At the r²SCAN level, SrAu4ZnAl2 (R-3m) shows an abs. cross section per particle volume (small sphere in water, 400–700 nm) of 18 μm²/μm³ and an abs. cross section per particle volume (small sphere in water, 700–1350 nm) of 2.5 μm²/μm³. According to r²SCAN, YNiRu₂B (yttrium nickel ruthenium boride) (#123) has an abs. cross section per particle volume (small sphere in water, 400–700 nm) of 13 μm²/μm³ and an abs. cross section per particle volume (small sphere in water, 700–1350 nm) of 5.3 μm²/μm³.